When InB3P3As (P3m1) is calculated with HISS, the computed band gap Eg is 0.00 eV.